Simulation summary

Compound; System; Functional; Remark; Minimum Ga(molecule)–H(inhibitor) distance [Å]; Elevation of the precursor's Ga above the highest non-hydrogen atom of the undisturbed layer [Å]; Bader charge of the adsorbate [e]
amorphous Al2O3 surface bearing 7.2 OH groups per nm²; "trimethylgallium adsorbed on a full inhibitor layer of aniline (bound by aniline + OH* → C6H6N* + H2O; 4.5 per nm²), simulation cell cross-section 1.11 nm²"; r2SCAN+rVV10; "one patch of a glass that a learned potential made; the slab has a lower form"; 2.61; 2.2; -0.01